Computed values

Task: estimate the HSE06-D3(BJ)//r²SCAN+rVV10 result for the ligand transfer F* + SiCl4 → Cl* + SiFCl3, which hands Cl to the added Zr atom (originally bonded to 6 F; already with 1 Cl in place of as many F) on β-ZrF$_4$(100) with one ZrF$_4$ adunit (1.54 nm² cell) (remark: not checked against measurements).
Answer: ΔE$_{ads}$ before reaction (negative if bound) -0.58 eV, reaction energy from the separated reactants to the separated products -0.05 eV, energy change from the separated reactants to the products as adsorbed, desorption not included -0.68 eV, product desorption energy 0.63 eV and ΔE$_r$ between separated reactants and separated products, surface in its lowest-lying structure found -0.24 eV

Task: estimate the harmonic transition-state theory on RPBE//rev-vdW-DF2 result for the reaction Rh(EtCp)(cod)* + O* → Rh(cod)* + cyclo[C(CH2CH3)CH(O)CHCHCH]* on Rh(100) (cod: 1,5-cyclooctadiene) (remark: an adsorbed state has a lower form, perhaps behind a barrier; only an estimate, as no saddle converged).
Answer: log10 of the forward reaction rate per site in s⁻¹ at unit coverages and 200 °C 7.2, log10 of the forward reaction rate per site in s⁻¹ at unit coverages and 300 °C 8.2 and log10 of the forward reaction rate per site in s⁻¹ at unit coverages and 400 °C 8.9